{"formula": "tetragonal PbAl2S4", "sg": "I422, #97", "xc": "PET-MAD-S 1.6 (machine-learned potential)", "shear modulus (Hill average) [GPa]": 24.20, "Young's modulus (Hill average) [GPa]": 61.21, "elastic constant C11 [GPa]": 61.64, "elastic constant C12 [GPa]": 29.94, "elastic constant C13 [GPa]": 23.05, "elastic constant C33 [GPa]": 129.6}
{"formula": "tetragonal Co5NiCu", "sg": "I4mm, #107", "xc": "EAM (force field)", "shear modulus (Hill average) [GPa]": 64.92, "Young's modulus (Hill average) [GPa]": 172.5, "elastic constant C11 [GPa]": 284.2, "elastic constant C12 [GPa]": 76.54, "elastic constant C13 [GPa]": 144.9, "elastic constant C33 [GPa]": 209.9}
{"formula": "trigonal MgHg3S3Te", "sg": "P3m1, #156", "xc": "PET-OMat-S (machine-learned potential)", "shear modulus (Hill average) [GPa]": 14.80, "Young's modulus (Hill average) [GPa]": 39.92, "elastic constant C11 [GPa]": 63.01, "elastic constant C12 [GPa]": 35.32, "elastic constant C13 [GPa]": 31.46, "elastic constant C33 [GPa]": 73.28}
{"formula": "rhombohedral HgIn4As4S", "sg": "R3m, #160", "xc": "MACE-MPA-0+D3(BJ) (machine-learned potential)", "shear modulus (Hill average) [GPa]": 18.25, "Young's modulus (Hill average) [GPa]": 49.31, "elastic constant C11 [GPa]": 86.02, "elastic constant C12 [GPa]": 42.11, "elastic constant C13 [GPa]": 36.92, "elastic constant C33 [GPa]": 93.94}
{"formula": "tetragonal LiCuSO4", "sg": "I-4, #82", "xc": "GGA-PBEsol", "shear modulus (Hill average) [GPa]": 14.51, "Young's modulus (Hill average) [GPa]": 40.02, "elastic constant C11 [GPa]": 67.91, "elastic constant C12 [GPa]": 39.08, "elastic constant C13 [GPa]": 55.21}
{"formula": "monoclinic Ca3PdCu", "sg": "P21/m, #11", "xc": "PET-OMAD-S (machine-learned potential)", "shear modulus (Hill average) [GPa]": 16.41, "Young's modulus (Hill average) [GPa]": 42.96, "Poisson's ratio (Hill average)": 0.309, "longitudinal speed of sound in a polycrystal [km/s]": 3.926, "transverse speed of sound in a polycrystal [km/s]": 2.063, "elastic Debye temperature [K]": 234.9}
{"formula": "hexagonal BaAu2", "sg": "P6/mmm, #191", "xc": "PET-OMAD-S (machine-learned potential)", "shear modulus (Hill average) [GPa]": 16.72, "Young's modulus (Hill average) [GPa]": 45.08, "Poisson's ratio (Hill average)": 0.348, "longitudinal speed of sound in a polycrystal [km/s]": 2.579, "transverse speed of sound in a polycrystal [km/s]": 1.244, "elastic Debye temperature [K]": 138.4}
{"formula": "trigonal Ga3PAs2", "sg": "P-3m1, #164", "xc": "PET-OMat-S (machine-learned potential)", "shear modulus (Hill average) [GPa]": 23.35, "Young's modulus (Hill average) [GPa]": 63.41, "elastic constant C11 [GPa]": 112.5, "elastic constant C12 [GPa]": 56.28, "elastic constant C13 [GPa]": 58.34, "elastic constant C33 [GPa]": 99.20}
{"formula": "monoclinic Cu2C2N2SeS", "sg": "Pm, #6", "xc": "PET-MAD-S 1.6 (machine-learned potential)", "shear modulus (Hill average) [GPa]": 16.01, "Young's modulus (Hill average) [GPa]": 43.34, "Poisson's ratio (Hill average)": 0.353, "longitudinal speed of sound in a polycrystal [km/s]": 4.604, "transverse speed of sound in a polycrystal [km/s]": 2.194, "elastic Debye temperature [K]": 279.8}
{"formula": "hexagonal Sc2PSb", "sg": "P63/mmc, #194", "case": "at the lattice parameters of Sc2PBi", "xc": "PET-OMat-S (machine-learned potential)", "shear modulus (Hill average) [GPa]": 31.46, "Young's modulus (Hill average) [GPa]": 81.73, "elastic constant C11 [GPa]": 90.51, "elastic constant C12 [GPa]": 48.73, "elastic constant C13 [GPa]": 55.88, "elastic constant C33 [GPa]": 113.6}
{"formula": "orthorhombic PbGeSi3", "sg": "Imm2, #44", "xc": "PET-OMat-S (machine-learned potential)", "shear modulus (Hill average) [GPa]": 37.21, "Young's modulus (Hill average) [GPa]": 92.31, "Poisson's ratio (Hill average)": 0.240, "longitudinal speed of sound in a polycrystal [km/s]": 4.715, "transverse speed of sound in a polycrystal [km/s]": 2.756, "elastic Debye temperature [K]": 312.5}
{"formula": "rhombohedral Ru2CoAl4", "sg": "R-3m, #166", "xc": "MACE-MPA-0 (machine-learned potential)", "shear modulus (Hill average) [GPa]": 64.11, "Young's modulus (Hill average) [GPa]": 169.5, "elastic constant C11 [GPa]": 263.2, "elastic constant C12 [GPa]": 110.9, "elastic constant C13 [GPa]": 98.04, "elastic constant C33 [GPa]": 289.4}
{"formula": "HfIr5Sn4", "sg": "P4/mmm", "xc": "PET-OMat-S (machine-learned potential)", "shear modulus (Hill average) [GPa]": 23.61, "Young's modulus (Hill average) [GPa]": 67.65, "elastic constant C11 [GPa]": 213.3, "elastic constant C12 [GPa]": 127.5, "elastic constant C13 [GPa]": 144.5, "elastic constant C33 [GPa]": 255.1}
{"formula": "orthorhombic Sc7V2Te2", "sg": "Imm2, #44", "xc": "PET-OMat-S (machine-learned potential)", "shear modulus (Hill average) [GPa]": 28.89, "Young's modulus (Hill average) [GPa]": 75.02, "Poisson's ratio (Hill average)": 0.298, "longitudinal speed of sound in a polycrystal [km/s]": 4.763, "transverse speed of sound in a polycrystal [km/s]": 2.553, "elastic Debye temperature [K]": 299.0}
{"formula": "rhombohedral MgIn2SiO6", "sg": "R-3, #148", "case": "at the lattice parameters of MgY2SiO6", "xc": "MACE-MPA-0 (machine-learned potential)", "shear modulus (Hill average) [GPa]": 81.35, "Young's modulus (Hill average) [GPa]": 205.9, "elastic constant C11 [GPa]": 299.7, "elastic constant C12 [GPa]": 116.8, "elastic constant C13 [GPa]": 57.68, "elastic constant C33 [GPa]": 266.9}
{"formula": "rhombohedral V2Co3NiSi6", "sg": "R3m, #160", "xc": "MACE-MPA-0 (machine-learned potential)", "shear modulus (Hill average) [GPa]": 57.72, "Young's modulus (Hill average) [GPa]": 154.0, "elastic constant C11 [GPa]": 234.1, "elastic constant C12 [GPa]": 120.8, "elastic constant C13 [GPa]": 105.0, "elastic constant C33 [GPa]": 264.9}
{"formula": "FeCoNi2", "sg": "Imm2", "xc": "PET-OMat-S (machine-learned potential)", "shear modulus (Hill average) [GPa]": 87.87, "Young's modulus (Hill average) [GPa]": 221.2, "Poisson's ratio (Hill average)": 0.259, "longitudinal speed of sound in a polycrystal [km/s]": 5.553, "transverse speed of sound in a polycrystal [km/s]": 3.168, "elastic Debye temperature [K]": 471.2}
{"formula": "tetragonal KLiZnS2", "sg": "I-4m2, #119", "xc": "PET-MAD-S 1.6 (machine-learned potential)", "shear modulus (Hill average) [GPa]": 17.95, "Young's modulus (Hill average) [GPa]": 45.30, "elastic constant C11 [GPa]": 85.96, "elastic constant C12 [GPa]": 4.54, "elastic constant C13 [GPa]": 12.72, "elastic constant C33 [GPa]": 56.74}
{"formula": "tetragonal Hg4Se2STe", "sg": "I-42m, #121", "xc": "Stillinger-Weber (force field)", "shear modulus (Hill average) [GPa]": 18.57, "Young's modulus (Hill average) [GPa]": 49.85, "elastic constant C11 [GPa]": 71.20, "elastic constant C12 [GPa]": 43.26, "elastic constant C13 [GPa]": 43.42, "elastic constant C33 [GPa]": 70.96}
{"formula": "Lu2O", "sg": "P-3m1", "xc": "SevenNet-l3i5 (machine-learned potential)", "shear modulus (Hill average) [GPa]": 40.76, "Young's modulus (Hill average) [GPa]": 102.7, "elastic constant C11 [GPa]": 95.73, "elastic constant C12 [GPa]": 15.62, "elastic constant C13 [GPa]": 63.31, "elastic constant C33 [GPa]": 310.1}
{"formula": "monoclinic Sr2LuInTe4", "sg": "P2/m, #10", "xc": "r²SCAN", "shear modulus (Hill average) [GPa]": 22.35, "Young's modulus (Hill average) [GPa]": 55.69, "Poisson's ratio (Hill average)": 0.245, "longitudinal speed of sound in a polycrystal [km/s]": 3.382, "transverse speed of sound in a polycrystal [km/s]": 1.964, "elastic Debye temperature [K]": 198.5}
{"formula": "tetragonal MoV2N", "sg": "P4/nmm, #129", "xc": "PET-OMat-S (machine-learned potential)", "shear modulus (Hill average) [GPa]": 88.31, "Young's modulus (Hill average) [GPa]": 235.9, "elastic constant C11 [GPa]": 394.4, "elastic constant C12 [GPa]": 214.2, "elastic constant C13 [GPa]": 139.6, "elastic constant C33 [GPa]": 383.8}
{"formula": "monoclinic VNi2Ge", "sg": "P21/m, #11", "xc": "SevenNet-l3i5 (machine-learned potential)", "shear modulus (Hill average) [GPa]": 24.33, "Young's modulus (Hill average) [GPa]": 69.48, "Poisson's ratio (Hill average)": 0.428, "longitudinal speed of sound in a polycrystal [km/s]": 4.872, "transverse speed of sound in a polycrystal [km/s]": 1.729, "elastic Debye temperature [K]": 253.4}
{"formula": "rhombohedral MgZn4S3Se2", "sg": "R3m, #160", "xc": "MACE-MPA-0 (machine-learned potential)", "shear modulus (Hill average) [GPa]": 26.44, "Young's modulus (Hill average) [GPa]": 69.30, "elastic constant C11 [GPa]": 103.7, "elastic constant C12 [GPa]": 43.06, "elastic constant C13 [GPa]": 35.27, "elastic constant C33 [GPa]": 113.4}